Simulation summary

adsorbate-free W(110) against non-crystalline Si₃N₄ with 4.3 NH₂ and 4.3 NH per square nanometre, initial uptake of HfCl4 after the inhibitor thiophene (100 Pa; a layer with a one-molecule gap in each cell wherever it stays), at 10 Pa precursor; transition-state theory on optB88-vdW//r2SCAN+rVV10 (no better than guessing on published processes) (remark: r2SCAN+rVV10 missed its lab check on sticking probabilities; first steps on ideal surfaces, not a film's selectivity; one patch of a glass that a learned potential made; the limits are for a further step that takes 1 s or no time; the slab has a lower form; this approach missed its lab check on selectivity; uptake on Si3N4 may be too high; uptake on W(110) may be too high); lower limit of log10 of the uptake-rate ratio W(110)/Si₃N₄ at 350 °C -3.6; maximum log10 ratio of uptake rates, W(110) over Si₃N₄, at 350 °C (upper bound) 0.0